* ordered Hf0.5Zr0.5O2 (space group Pc), hafnium-site rhodium, polar orthorhombic phase, Hf and Zr in alternate (001) planes, charge -2, spin 1/2, about C1 symmetry, nucleus: Zr with 7 O at 1.96 to 2.29 Å, 3.49 Å from the atom with the most spin: r2SCAN on HSE06 geometries (remark: not checked against measurements) e²qQ/h (⁹¹Zr) -41.8 MHz
* baddeleyite (O2Zr), zirconium-site gallium neighboring zirconium-site gallium, charge -1, spin 1/2, about C1 symmetry, nucleus: Zr with 7 O at 2.03 to 2.29 Å, 2.2 Å from the atom with the most spin: PBEsol on HSE06 geometries (remark: this charge is never the stable one) e²qQ/h (⁹¹Zr) 28.5 MHz, atomic spin population (Voronoi partitioning) -0.007 electrons